formula & space group & theory & mean electron mass [m_e] \\
\hline
K2S3O6 & Pnma, #62 & r²SCAN & 5.40 \\